First-principles data

[r²SCAN+rVV10 with HSE06 band edges] InGaAs2(100) [zincblende (110)]/Sc2S3(001) heterojunction: valence band offset ΔE_v (positive if lower in Sc2S3) = 1.22 eV, conduction band offset ΔE_c (positive if lower in Sc2S3) = -0.15 eV
[r²SCAN+rVV10 with HSE06 band edges] orthorhombic perovskite BaTiO3(100)/t-ZrO2(001) heterojunction: valence band offset ΔE_v (positive if lower in ZrO2) = 0.91 eV, conduction band offset ΔE_c (positive if lower in ZrO2) = -1.27 eV
[r²SCAN+rVV10 with HSE06 band edges] cubic CdS(110)/InP(110) heterojunction: valence band offset ΔE_v (positive if lower in InP) = -0.87 eV [observed: the interface of InP with CdS: valence band offset 0.77 eV (in size, (100) face, crystalline CdS on InP(100), photoemission)]
[r²SCAN+rVV10 with HSE06 band edges] SrAgP(10-10)/SiGe(110) heterojunction: valence band offset ΔE_v (positive if lower in SiGe) = 0.13 eV, conduction band offset ΔE_c (positive if lower in SiGe) = 0.07 eV
[r²SCAN+rVV10 with HSE06 band edges] ZnSnSb2(110)/zinc-blende BN(110) heterojunction: valence band offset ΔE_v (positive if lower in BN) = 2.85 eV, conduction band offset ΔE_c (positive if lower in BN) = -2.58 eV
[r²SCAN+rVV10 with HSE06 band edges] PbSe(110)/polar orthorhombic ZrO2(110) heterojunction: valence band offset ΔE_v (positive if lower in ZrO2) = 3.00 eV
[r²SCAN+rVV10 with HSE06 band edges] CaMoO4(001)/Ba2ZrS4(001) heterojunction: valence band offset ΔE_v (positive if lower in Ba2ZrS4) = -3.02 eV, conduction band offset ΔE_c (positive if lower in Ba2ZrS4) = 0.44 eV
[r²SCAN+rVV10 with HSE06 band edges] Ga2Se3(010)/CaF2(110) heterojunction: valence band offset ΔE_v (positive if lower in CaF2) = 4.94 eV, conduction band offset ΔE_c (positive if lower in CaF2) = -2.50 eV